DFT results

According to r²SCAN+rVV10, the reaction Mo(cht)(CO)2* + H2 → MoH(cht)(CO)2* + H* (with that H on an atom that held the fragment) on amorphous Si₃N₄ surface with NH₂ and NH densities of 4.3 and 4.3 nm⁻², respectively, bearing Mo(cht)(CO)₂* formed from Mo(cht)(CO)₃ by CO elimination (1.16 nm² cell) (remark: its edge-sharing tetrahedra may be unusually reactive; one patch of a glass that a learned potential made; other bonds change too; the reference surface relaxed to a lower form; the slab has a lower form) has a length of the new H-N bond in the product of 1.04 Å and a length of the new Mo-H bond in the product of 1.79 Å.

At the r²SCAN+rVV10 level, the reaction PhNMe2 → C8H10N* + H* (by C-H scission, with the H going to the surface's N; PhNMe2 = N,N-dimethylaniline) on pristine TiN(100) (1.16 nm² cell) shows a length of the new H-N bond in the product of 1.03 Å.